DFT results

formula, space group, method, remark, result
Hf2Zr4C3N3, Cm, MACE-MPA-0 (machine-learned potential), -, volume 12 Å³ per atom
TaVN2, P4/mmm, TPSS, not the ground state; doubtful: it includes the strain energy of another functional's geometry, heat of formation -1.0 eV/atom
orthorhombic MoS₈Sn₂W, Pmm2, DFT (LDA), doubtful: it includes the strain energy of another functional's geometry, heat of formation -0.4 eV/atom
orthorhombic CoCu₂O₃Rb, Pnma, PBE+U, -, maximum site-projected spin moment 2.870 μB